Calculated properties

Calculations on the reaction MoH(EtCp)* → Mo(EtCp)* + H* on Mo(110) with harmonic transition-state theory on rev-vdW-DF2 (remark: this method missed its lab check on barriers) yield a log10(kf/s⁻¹) at 200 °C of 7.1, a log10(kf/s⁻¹) at 300 °C of 8.4, a log10(kf/s⁻¹) at 400 °C of 9.2 and a log10 of the reverse rate constant in s⁻¹ at 300 °C, per site at unit coverages of 8.7.
Calculations on cyclo[C(CHC)CCCHCH]* → CCHCHC(C)CHC* on Ru(0001) with harmonic transition-state theory on rev-vdW-DF2 (remark: this method missed its lab check on barriers) yield a log10(kf/s⁻¹) at 200 °C of 9.7, a log10(kf/s⁻¹) at 300 °C of 10.5, a log10(kf/s⁻¹) at 400 °C of 11.1 and a log10(k_−1/s⁻¹), reverse step, T = 300 °C of 2.2.